Simulation summary

- rhombohedral Cd2MgSe5Sn2 (R3m, rhombohedral): PBEsol lowest zone-center optical phonon frequency (negative if imaginary) 41.84 cm-1